DFT results

crystal & method & remark & minimum thermal conductivity at room temperature (Cahill-Pohl model) [W m-1 K-1] & Cahill-Pohl lower limit to the thermal conductivity at high T [W m-1 K-1] & longitudinal sound velocity v_l [km/s] & transverse speed of sound [km/s] \\
\hline
amorphous C87Si13 at 2.571 g/cm³ & r2SCAN+rVV10 & a learned potential made the glass & 1.8 & 3.4 & 12.1 & 7.16 \\